Calculated properties

HISS gives Mn2 Ru1 Sc2 Sn1 (C2/m, No. 12) (remark: doubtful: it includes the strain energy of another functional's geometry) a formation energy referenced to the P-3m1 phases of Sc2Ru3Sn and Sc2Mn3Sn of -0.977 meV/atom.